First-principles data

r2SCAN gives rhombohedral Ca$_3$Y$_3$MnS$_8$ (R-3m, no. 166) a formation energy of -2.21 eV per atom.

r2SCAN+rVV10 gives monoclinic NaBiSn$_2$Br$_8$ (P2/m, no. 10) a formation energy of -0.95 eV per atom.

r2SCAN predicts that monoclinic Y$_2$Si (C2/m, no. 12) has a formation energy of -0.60 eV per atom.

r2SCAN predicts that orthorhombic YbFeB$_4$ (Pbam, no. 55) has a formation energy of -0.54 eV per atom.

r2SCAN+U predicts that cubic Li$_4$LaCu$_3$F$_{12}$ (Im-3, no. 204) has a formation energy of -2.85 eV per atom.

r2SCAN predicts that orthorhombic Zr$_2$AuC (Cmcm, no. 63) has a formation energy of -0.83 eV per atom.

r2SCAN predicts that hexagonal Gd$_5$Si$_3$C (P6$_3$/mcm, no. 193) has a formation energy of -0.62 eV per atom.

r2SCAN+rVV10 gives rhombohedral Y$_7$PtBr$_{12}$ (R-3, no. 148) a formation energy of -1.89 eV per atom.